Relaxed structures from a DFT study of the aqueous cleavage of the Ti-N bond of Ti(NH2)3-NHTi(NH2)3 (a cluster model of a nitrogen-rich nitride of Ti) by OH⁻; 3 further explicit waters, hydrolysis

They can include metastable forms and fragments. Learned potentials proposed many of the starting structures.

The products' complex (20 H, 7 N, 4 O and 2 Ti atoms, charge -1, singlet), relaxed in B3LYP-D4 in a continuum of water:
33
pbc="F F F"
N -0.878 2.915 -1.779
Ti 0.678 1.296 -1.595
N -0.802 0.213 -3.437
N -1.172 0.191 -0.506
N 1.524 -0.751 -1.492
Ti 0.6 -1.487 2.362
N -1.379 -2.516 2.695
N 2.151 0.067 2.008
N -0.616 0.173 2.507
O 1.357 1.872 -0.114
O 1.379 -2.244 3.72
O 0.885 -2.293 0.832
O 1.684 1.88 -2.878
H -1.48 2.983 -0.955
H -0.425 3.826 -1.885
H -0.81 -0.809 -3.386
H -0.453 0.455 -4.367
H -1.258 -0.787 -0.789
H -1.037 0.193 0.525
H -2.079 0.622 -0.695
H -1.802 -2.28 3.596
H -1.289 -3.534 2.669
H 1.877 0.718 1.246
H 3.047 -0.349 1.743
H 1.254 -1.296 -0.643
H -0.247 1.119 2.612
H -2.06 -2.262 1.975
H -1.522 0.155 2.977
H 1.275 -1.32 -2.304
H 2.545 -0.695 -1.49
H -1.781 0.507 -3.406
H 2.329 0.634 2.839
H -1.495 2.802 -2.587

The reactants' complex (20 H, 7 N, 4 O and 2 Ti atoms, charge -1, singlet), relaxed in B3LYP-D4 in a continuum of water:
33
pbc="F F F"
N -3.251 -0.377 -0.405
Ti -1.14 0.978 -0.03
N -1.608 1.002 -2.513
N -2.639 2.687 -0.253
N -0.216 -0.906 -0.474
Ti 1.487 -1.876 0.47
N 2.557 0.145 -0.5
N 3.526 -2.046 1.504
N 1.39 -0.075 2.249
O -1.388 0.826 1.683
O 2.009 -2.866 -0.86
O 0.628 -2.914 1.567
O 0.242 2.001 -0.266
H -3.256 -0.902 -1.283
H -4.119 0.162 -0.386
H -1.435 0.094 -2.949
H -2.567 1.259 -2.757
H -2.544 3.194 -1.136
H -2.479 3.37 0.491
H -0.947 -1.623 -0.463
H 2.827 0.019 -1.477
H 1.828 0.875 -0.468
H 3.843 -3.018 1.514
H 4.25 -1.509 1.021
H 0.437 0.311 2.188
H 1.509 -0.46 3.187
H -3.62 2.405 -0.181
H 2.043 0.706 2.163
H 0.06 -0.85 -1.457
H 3.378 0.509 -0.013
H -0.998 1.672 -2.987
H 3.521 -1.727 2.475
H -3.327 -1.067 0.346
